First-principles data

Task: estimate the r²SCAN result for the (0001) surface plane of Ti3C2Cl2 (R-3m, No. 166).
Answer: electron work function 4.53 eV

Task: estimate the r²SCAN+rVV10 result for the (0001) surface of SrCaAg2As2 (P-3m1).
Answer: γ_surf 1.03 J/m²